Calculated properties

R-3m HgIn(01-12) on F-43m AlSb(110) | r²SCAN+rVV10 | shortest interatomic distance across the interface: 2.75 Å | interfacial dipole: -0.529 eV
hexagonal BN(0001)/MgCN2(01-12) heterostructure | r²SCAN+rVV10 with HSE06 band edges | valence band offset of BN with respect to MgCN2: -0.644 eV | conduction band offset of BN with respect to MgCN2: -0.153 eV
PbS(100)/SrH2(011) heterostructure | r²SCAN+rVV10 with HSE06 band edges | valence band offset of PbS with respect to SrH2: 1.84 eV | conduction band offset of PbS with respect to SrH2: -1.92 eV
CoSi2(110)/AlN(11-20) stack | r²SCAN+rVV10 | shortest interatomic distance across the interface: 1.82 Å | interfacial dipole: 1.29 eV